Simulation summary

Sc2HfGe2 (P4/mbm), (100) surface, 14.2 Å film by GGA-PBEsol -> work function 3.60 eV
trigonal Al2 C2 Ta3 Zr1 (P3m1) by HSE06 hybrid DFT -> density of states within about 0.2 eV of the Fermi level 0.281 states/eV per atom
monoclinic Sc2 Te4 Y1(001) slab (C2/m), t_film = 6.4 Å by HSE06 hybrid DFT -> work function 4.81 eV
Zr3RhNi2Ga3 (P-62m), (10-10) surface, 12.0 Å film by HSE06 hybrid DFT -> work function 3.97 eV
B1 Se1, sheet by r2SCAN+D3(BJ)-ATM -> calculated widest gap near the Fermi level 2.987 eV, calculated gap between filled and empty levels 2.987 eV
orthorhombic Ga1 In1 Sb2 (Pmn2_1), Al incorporated on the In sublattice (AlIn) (site 2 of 2), 1 out of 8 by OFR2 (remark: doubtful: it includes the strain energy of another functional's geometry) -> substitution energy -0.03 eV
ferroelectric RDP (RbH2PO4), S incorporated on the O sublattice (SO) (next to 1 H and 1 P), 1 out of 16 by GGA-PBEsol -> substitution energy 3.16 eV
hexagonal In1 Ni6 Sn1 (P-6m2), neutral Ni vacancy (VNi) (site 2 of 2), 24-atom cell, μ_i = μ_i(pure element) by LAK (remark: doubtful: it includes the strain energy of another functional's geometry) -> formation energy 0.44 eV
tetragonal Fe4 Nb1 Pt5(110) slab (P4/mmm), t_film = 7.7 Å by r2SCAN meta-GGA -> calculated band gap 0.00 eV
L21 ScPd2Ga(110) slab, t_film = 6.7 Å by PBEsol+DMFT -> largest lasting moment of a d shell in the paramagnet 0.009 μB, largest instantaneous moment of a d shell 0.737 μB, mass enhancement of the quasiparticles 1.007
Mg3Pd (P63/mmc), (11-20) surface, 4.6 Å film by r2SCAN meta-GGA -> surface energy 0.82 J/m²
orthorhombic In1 La1 Ni2 (Pmma), Cd incorporated on the In sublattice (CdIn), 1 out of 8 by BEEF-vdW -> density of states within about 0.4 eV of the Fermi level 0.683 states/eV per atom